Simulation summary

Within ωB97M-V/SMD//B3LYP-D4, the intermediate of the MoO$_2$(OH)-OMoO$_2$OH + HF reaction (MoO$_3$ cluster model, Mo–O cleavage, in water) (no further explicit waters, etchant at 1 mol/L, a path on which the metal first binds the new group; at this point: with the bond whole and a new group other than water on the metal) is found to have a Wiberg bond index of the Mo–O bond to the leaving group of 0.71, an IAO-derived charge of the molybdenum center of 1.98 e, an IAO charge q(O) of the leaving atom of -0.79 e and a Mo–F Wiberg index for the newly created bond of 0.60. the second transition state in the aqueous cleavage of the Mo-O bond of MoO2(OH)-OMoO2OH (a cluster model of MoO3) by HF2⁻ (6 further explicit waters, etchant at 1 mol/L, a path on which the metal first binds the new group; at this point: Mo-F forms and H transfer) was studied in ωB97M-V/SMD//B3LYP-D4, where its Wiberg bond index of the Mo–O bond to the leaving group equals 0.77, its IAO-derived charge of the molybdenum center equals 1.95 e and its IAO charge q(O) of the leaving atom equals -0.82 e.